## La2Ir3PdAs4 in P-4m2, no. 115
DFT-r2SCAN results
plasma energy: 3.42 eV
square root of the mean-square Fermi velocity: 4.30 ×10⁵ m/s
resistivity–mean free path product (ρλ): 19.2 ×10⁻¹⁶ Ω m²
minimum plasma frequency: 2.33 eV
maximum plasma frequency: 3.85 eV
product of bulk resistivity and mean free path (ρ0λ) along the optimal axis: 15.3 ×10⁻¹⁶ Ω m²

## EuPd2Si2 in I4/mmm, no. 139
DFT-r2SCAN results
plasma energy: 4.03 eV
square root of the mean-square Fermi velocity: 3.93 ×10⁵ m/s
resistivity–mean free path product (ρλ): 13.2 ×10⁻¹⁶ Ω m²
minimum plasma frequency: 3.84 eV
maximum plasma frequency: 4.12 eV
product of bulk resistivity and mean free path (ρ0λ) along the optimal axis: 13.2 ×10⁻¹⁶ Ω m²

## Mg2Pt3Cu2 in Cmmm
DFT-r2SCAN results
plasma energy: 5.73 eV
square root of the mean-square Fermi velocity: 7.69 ×10⁵ m/s
resistivity–mean free path product (ρλ): 12.2 ×10⁻¹⁶ Ω m²
minimum plasma frequency: 5.17 eV
maximum plasma frequency: 6.05 eV
product of bulk resistivity and mean free path (ρ0λ) along the optimal axis: 10.3 ×10⁻¹⁶ Ω m²

## La3AlO in Pm-3m, no. 221
r2SCAN+rVV10 results
plasma energy: 3.85 eV
square root of the mean-square Fermi velocity: 5.52 ×10⁵ m/s
resistivity–mean free path product (ρλ): 18.4 ×10⁻¹⁶ Ω m²

## NbFeGe in P4/nmm, no. 129
DFT-r2SCAN results
plasma energy: 2.53 eV
square root of the mean-square Fermi velocity: 2.93 ×10⁵ m/s
resistivity–mean free path product (ρλ): 24.8 ×10⁻¹⁶ Ω m²
minimum plasma frequency: 2.35 eV
maximum plasma frequency: 2.62 eV
product of bulk resistivity and mean free path (ρ0λ) along the optimal axis: 22.0 ×10⁻¹⁶ Ω m²

## NbNi4Al5 in P4/mmm
DFT-r2SCAN results
plasma energy: 4.72 eV
square root of the mean-square Fermi velocity: 5.43 ×10⁵ m/s
resistivity–mean free path product (ρλ): 12.6 ×10⁻¹⁶ Ω m²
minimum plasma frequency: 3.65 eV
maximum plasma frequency: 5.18 eV
product of bulk resistivity and mean free path (ρ0λ) along the optimal axis: 10.6 ×10⁻¹⁶ Ω m²

## Nb12InAl3 in Pmmm
DFT-r2SCAN results
plasma energy: 3.11 eV
square root of the mean-square Fermi velocity: 2.21 ×10⁵ m/s
resistivity–mean free path product (ρλ): 12.6 ×10⁻¹⁶ Ω m²
minimum plasma frequency: 3.06 eV
maximum plasma frequency: 3.17 eV
product of bulk resistivity and mean free path (ρ0λ) along the optimal axis: 12.1 ×10⁻¹⁶ Ω m²

## Ag3Bi in P63/mmc, no. 194
DFT-r2SCAN results
plasma energy: 5.13 eV
square root of the mean-square Fermi velocity: 8.58 ×10⁵ m/s
resistivity–mean free path product (ρλ): 17.1 ×10⁻¹⁶ Ω m²
minimum plasma frequency: 5.04 eV
maximum plasma frequency: 5.32 eV
product of bulk resistivity and mean free path (ρ0λ) along the optimal axis: 16.9 ×10⁻¹⁶ Ω m²

## Ca2Au2InAl3 in Cm, no. 8
DFT-r2SCAN results
plasma energy: 4.24 eV
square root of the mean-square Fermi velocity: 7.08 ×10⁵ m/s
resistivity–mean free path product (ρλ): 21.2 ×10⁻¹⁶ Ω m²
minimum plasma frequency: 3.45 eV
maximum plasma frequency: 5.17 eV
product of bulk resistivity and mean free path (ρ0λ) along the optimal axis: 14.9 ×10⁻¹⁶ Ω m²

## Sr4ScIn5 in P4/mmm
DFT-r2SCAN results
plasma energy: 4.35 eV
square root of the mean-square Fermi velocity: 6.69 ×10⁵ m/s
resistivity–mean free path product (ρλ): 18.6 ×10⁻¹⁶ Ω m²
minimum plasma frequency: 3.40 eV
maximum plasma frequency: 4.76 eV
product of bulk resistivity and mean free path (ρ0λ) along the optimal axis: 16.1 ×10⁻¹⁶ Ω m²

## La3Zn2In in Cmmm, no. 65
DFT-r2SCAN results
plasma energy: 3.32 eV
square root of the mean-square Fermi velocity: 3.20 ×10⁵ m/s
resistivity–mean free path product (ρλ): 17.9 ×10⁻¹⁶ Ω m²
minimum plasma frequency: 3.01 eV
maximum plasma frequency: 3.69 eV
product of bulk resistivity and mean free path (ρ0λ) along the optimal axis: 13.8 ×10⁻¹⁶ Ω m²

## V6FeNi in Pm-3, no. 200
DFT-r2SCAN results
plasma energy: 2.79 eV
square root of the mean-square Fermi velocity: 2.36 ×10⁵ m/s
resistivity–mean free path product (ρλ): 15.7 ×10⁻¹⁶ Ω m²

## Ni4CuGe in C2/m, no. 12
DFT-r2SCAN results
plasma energy: 4.91 eV
square root of the mean-square Fermi velocity: 3.66 ×10⁵ m/s
resistivity–mean free path product (ρλ): 8.10 ×10⁻¹⁶ Ω m²
minimum plasma frequency: 4.50 eV
maximum plasma frequency: 5.29 eV
product of bulk resistivity and mean free path (ρ0λ) along the optimal axis: 7.33 ×10⁻¹⁶ Ω m²

## Y2Ni2Pt5Ga in P4/mbm
DFT-r2SCAN results
plasma energy: 2.84 eV
square root of the mean-square Fermi velocity: 2.94 ×10⁵ m/s
resistivity–mean free path product (ρλ): 20.1 ×10⁻¹⁶ Ω m²
minimum plasma frequency: 2.70 eV
maximum plasma frequency: 3.09 eV
product of bulk resistivity and mean free path (ρ0λ) along the optimal axis: 17.3 ×10⁻¹⁶ Ω m²

## ErCo3B2 in P6/mmm, no. 191
DFT-r2SCAN results
plasma energy: 3.50 eV
square root of the mean-square Fermi velocity: 3.80 ×10⁵ m/s
resistivity–mean free path product (ρλ): 16.9 ×10⁻¹⁶ Ω m²
minimum plasma frequency: 2.75 eV
maximum plasma frequency: 4.67 eV
product of bulk resistivity and mean free path (ρ0λ) along the optimal axis: 10.1 ×10⁻¹⁶ Ω m²

## Ca2Rh3PdSb4 in P-4m2, no. 115
DFT-r2SCAN results
plasma energy: 4.24 eV
square root of the mean-square Fermi velocity: 5.32 ×10⁵ m/s
resistivity–mean free path product (ρλ): 15.5 ×10⁻¹⁶ Ω m²
minimum plasma frequency: 2.99 eV
maximum plasma frequency: 4.74 eV
product of bulk resistivity and mean free path (ρ0λ) along the optimal axis: 12.1 ×10⁻¹⁶ Ω m²

## YScZr2 in Amm2
DFT-r2SCAN results
plasma energy: 3.28 eV
square root of the mean-square Fermi velocity: 3.38 ×10⁵ m/s
resistivity–mean free path product (ρλ): 16.2 ×10⁻¹⁶ Ω m²
minimum plasma frequency: 2.97 eV
maximum plasma frequency: 3.59 eV
product of bulk resistivity and mean free path (ρ0λ) along the optimal axis: 12.2 ×10⁻¹⁶ Ω m²

## Ba3BiPd2O9 in C2/c, no. 15
DFT-r2SCAN results
plasma energy: 1.31 eV
square root of the mean-square Fermi velocity: 1.82 ×10⁵ m/s
resistivity–mean free path product (ρλ): 54.7 ×10⁻¹⁶ Ω m²
minimum plasma frequency: 1.12 eV
maximum plasma frequency: 1.44 eV
product of bulk resistivity and mean free path (ρ0λ) along the optimal axis: 47.9 ×10⁻¹⁶ Ω m²

## La2Pd3AgAs4 in P-4m2, no. 115
DFT-r2SCAN results
plasma energy: 3.40 eV
square root of the mean-square Fermi velocity: 5.11 ×10⁵ m/s
resistivity–mean free path product (ρλ): 23.6 ×10⁻¹⁶ Ω m²
minimum plasma frequency: 2.54 eV
maximum plasma frequency: 3.76 eV
product of bulk resistivity and mean free path (ρ0λ) along the optimal axis: 19.2 ×10⁻¹⁶ Ω m²

## Zr2TiNiPd3As4 in Pm, no. 6
DFT-r2SCAN results
plasma energy: 1.01 eV
square root of the mean-square Fermi velocity: 1.92 ×10⁵ m/s
resistivity–mean free path product (ρλ): 101 ×10⁻¹⁶ Ω m²
minimum plasma frequency: 0.78 eV
maximum plasma frequency: 1.17 eV
product of bulk resistivity and mean free path (ρ0λ) along the optimal axis: 70.8 ×10⁻¹⁶ Ω m²

## V2NiRu in P4/mmm, no. 123
DFT-r2SCAN results
plasma energy: 4.36 eV
square root of the mean-square Fermi velocity: 3.15 ×10⁵ m/s
resistivity–mean free path product (ρλ): 9.08 ×10⁻¹⁶ Ω m²
minimum plasma frequency: 3.85 eV
maximum plasma frequency: 5.25 eV
product of bulk resistivity and mean free path (ρ0λ) along the optimal axis: 6.66 ×10⁻¹⁶ Ω m²

## La2Cu4GaGe3 in P-4m2, no. 115
DFT-r2SCAN results
plasma energy: 4.78 eV
square root of the mean-square Fermi velocity: 6.50 ×10⁵ m/s
resistivity–mean free path product (ρλ): 14.6 ×10⁻¹⁶ Ω m²
minimum plasma frequency: 3.73 eV
maximum plasma frequency: 5.23 eV
product of bulk resistivity and mean free path (ρ0λ) along the optimal axis: 12.4 ×10⁻¹⁶ Ω m²

## CaRhPd in Imma, no. 74
DFT-r2SCAN results
plasma energy: 4.34 eV
square root of the mean-square Fermi velocity: 4.75 ×10⁵ m/s
resistivity–mean free path product (ρλ): 14.0 ×10⁻¹⁶ Ω m²
minimum plasma frequency: 3.71 eV
maximum plasma frequency: 5.22 eV
product of bulk resistivity and mean free path (ρ0λ) along the optimal axis: 10.5 ×10⁻¹⁶ Ω m²

## Sc12InAl3 in P4/mmm
DFT-r2SCAN results
plasma energy: 2.59 eV
square root of the mean-square Fermi velocity: 2.91 ×10⁵ m/s
resistivity–mean free path product (ρλ): 23.6 ×10⁻¹⁶ Ω m²
minimum plasma frequency: 2.42 eV
maximum plasma frequency: 2.67 eV
product of bulk resistivity and mean free path (ρ0λ) along the optimal axis: 22.1 ×10⁻¹⁶ Ω m²